Computed values

| crystal | symmetry | system | functional | DOS within ~0.4 eV of E_F [states/eV per atom] |
|---|---|---|---|---|
| VZn7 | No. 225 | - | AM05 | 0.441 |
| ordered Sn0.5Ge0.25Si0.25 | No. 8 | neutral Si monovacancy (site 3 of 3), 24-atom simulation cell | r2SCAN | 0.183 |
| rock-salt InP | No. 225 | - | SCAN+rVV10 | 0.478 |
| ZrPd3Ge3Si | No. 6 | neutral Si-on-Ge antisite defect (next to 4 Ge, 5 Pd and 1 Zr), 32-atom simulation cell | PBEsol | 0.460 |